According to PBE0-D3(BJ), the gas-phase reaction SiCl4(AsH3) → SiCl4 + AsH3 (remark: a ligand is only loosely held) has a Si-As distance to the leaving ligand in the reactant of 4.204 Å, a total Wiberg-Mayer bond order to the leaving ligand of 0.00, a Bader charge on the leaving ligand in the reactant of 0.00 e and an electronic dissociation energy to unrelaxed fragments of 9 kJ/mol. According to PBE0-D3(BJ), the gas-phase reaction SiH2(AsH3) → SiH2 + AsH3 (remark: a species has a lower, rearranged form) has a Si-As distance to the leaving ligand in the reactant of 2.419 Å, a total Wiberg-Mayer bond order to the leaving ligand of 0.83, a relaxed force constant of the bond that breaks of 99 N/m, a Bader charge on the leaving ligand in the reactant of 0.05 e and an electronic dissociation energy to unrelaxed fragments of 116 kJ/mol.